{"formula": "rhombohedral CoCu₃N", "sg": "No. 160", "case": "in the unit cell of Ni₃CoN", "xc": "PBE", "mean nearest-neighbor separation [Å]": 1.756, "first-shell ⟨d⟩ at the Cu site [Å]": 1.811}
{"formula": "monoclinic O₆ScY₃", "sg": "No. 8", "xc": "PBE", "calculated density [g/cm3]": 5.085, "mean nearest-neighbor separation [Å]": 2.183, "lattice constant a [Å]": 13.04, "lattice constant b [Å]": 3.695, "c lattice constant [Å]": 6.120, "conventional unit-cell parameter β [degrees]": 115.5}